Computed values

r²SCAN predicts that TaRhNi4 (F-43m, No. 216) has a lattice constant a of 6.587 Å.